Calculated properties

Within r2SCAN+rVV10, a free-standing HfO<sub>2</sub> slab (parent phase: polar orthorhombic Pca21, orientation: (001), cation layers: 6) (polar axis along c, 1 H<sub>2</sub>O adsorbed on each surface and 1 H⁺ transferred from the positive to the negative surface per 26 Å² cell) (remark: not checked against measurements) is found to have an out-of-plane distance between metal-ion layers 1 and 2, numbered from the positively poled face of 2.420 Å, an out-of-plane distance between metal-ion layers 2 and 3, numbered from the positively poled face of 2.504 Å, an out-of-plane distance between metal-ion layers 3 and 4, numbered from the positively poled face of 2.507 Å, an out-of-plane distance between metal-ion layers 4 and 5, numbered from the positively poled face of 2.520 Å and an out-of-plane distance between metal-ion layers 5 and 6, numbered from the positively poled face of 2.499 Å.